First-principles data

- low-density non-crystalline InGaZnO4 (mass density 4.75 g/cm³), O atom (bonded to 2 In and 1 Ga; 3.85 Å from the defect) at an O vacancy (charge +2; the missing O was bonded to 2 In and 1 Zn; nearest metals In at 2.5 Å, Zn at 2.6 Å, In at 2.7 Å, Ga at 3.3 Å and Ga at 3.6 Å): r2SCAN (remark: not checked against measurements; a learned potential made the glass; the structure isn't a minimum in HSE06; includes a lasting rearrangement of the glass; without the cell's charged background, about 0.2 eV higher per unit of positive charge; with the core hole its sign may differ) initial-state O 1s core-level shift (CLS) from the mean O binding energy in the defect-free film 0.18 eV, ΔEB(O 1s, initial state) with respect to the same site in the defect-free cell 0.16 eV